Compound	Space group	System	Method	Remark	Result
ordered In₀.₅Ga₀.₅Te	P6̄m2, hexagonal	Pb(In), 1 out of 8	PBE+rVV10L	doubtful: the moment doesn't fit the electron count, so bands are partly filled on this k-mesh	net spin moment of the cell 0.557 μB; largest spin moment on one atom 0.074 μB
Ba₂NbRuO₆	Fm3̄m, cubic	Y(Ba), 1 out of 8	GGA-PBE	-	lattice constant a 8.135 Å; mean distance from the doped site to its 12 nearest neighbours 2.803 Å; change in volume per atom -0.375 %
TeSe₅	C2, monoclinic	-	r2SCAN+D3(BJ)	-	mean electron mass 0.19 electron masses
CaAsP₂	C2/m, monoclinic	-	r²SCAN	-	volume 21 Å³ per atom
PbS	-	thin film exposing the (110) face, t ≈ 8 Å, outermost Pb atoms replaced with Sn	HSE	-	electron affinity 3.7 eV
Ti₃NbAl₂C₂	P3m1, trigonal	B(C) (next to 6 Ti), 1 out of 8	GGA-PBE	doubtful: the average over energy may be far from the value at the Fermi level itself, and can even change the other way	density of states within about 0.4 eV of the Fermi level 0.412 states/eV per atom
LaAu	Cmcm, orthorhombic	Ag(Au), (001)-oriented, in-plane biaxial strain of -0.5%, 1 of 12 sites doped	r²SCAN	-	substitution energy 1.3 eV
ordered Si₂.₅Ge₀.₅C₂	Cm, monoclinic	As(C) (site 3 of 4), 1 out of 12	GGA-PBEsol	-	density of states within about 0.4 eV of the Fermi level 0.142 states/eV per atom
Lu₂InSbO₆	R3, rhombohedral	-	MACE-MPA-0+D3(BJ) (machine-learned potential)	-	bulk modulus 119 GPa
ordered PtPdSe₂Te₁.₅S₀.₅	-	ultrathin sheet	MS2	doubtful	electron affinity 3.8 eV
D023 ZrAl3	I4/mmm	neutral Al-on-Zr antisite, 40-atom cell, Al-rich	r2SCAN+D3(BJ)-ATM	-	defect formation energy 1.0 eV
YGaO₃	R3c, rhombohedral	-	GGA-PBEsol	-	hole mass (harmonic mean over directions) 2.574 m_e
TiMn2Sn	Ama2	(100) surface, 4.4 Å film	GGA-PBEsol	doubtful	surface energy 1.6 J/m²
BiBr₃	-	Ti(Bi) in a sheet, 12.5% Ti substitution	GGA-PBE	-	height between the outermost atoms 3.398 Å; mean distance from the doped site to its 6 nearest neighbours 2.613 Å; change in area per atom -1.962 %
t-HfO₂	-	Ta(Hf), (001)-oriented, in-plane biaxial strain of +0.5%, 1 of 8 sites doped	GGA-PBE	doubtful: it includes the strain energy of another functional's geometry	substitution energy 3.7 eV
ordered Hf₀.₂₅Ti₀.₇₅N	P4/mmm, tetragonal	-	GGA-PBE	-	energy of formation -1.7 eV per atom